DFT results

Crystal; Symmetry; Case; Method; Remark; top zone-centre optical mode [cm-1]
WMo3Ir2Pt2; Pmm2; -; PET-OMAD-S (machine-learned potential); without LO-TO splitting; 241
tetragonal Cu2MnTiS4; I-42m, no. 121; -; MACE-MPA-0 (machine-learned potential); "not the ground state; without LO-TO splitting"; 371
HfNiSi; F-43m; +2.25% uniaxial strain along [001], other dimensions held; PET-OMat-S (machine-learned potential); without LO-TO splitting; 303
germanium monosulfide; -; ultrathin sheet, ε_biax = +1% in plane; CHGNet 0.3.0 (machine-learned potential); without LO-TO splitting; 221
Ru4Ge3C; R3; +1.5% uniaxial strain along [0001], other dimensions held; PET-OMat-S (machine-learned potential); without LO-TO splitting; 534
C15 SrAl2; -; -; optB88-vdW; without LO-TO splitting; 273
tetragonal ordered ZnSe0.5Te0.5; P-4m2, no. 115; -; DFT-PBE; without LO-TO splitting; 199
tetragonal ordered Ba0.5Ca0.5TiO3; I-42m, no. 121; -; MACE-MPA-0 (machine-learned potential); without LO-TO splitting; 760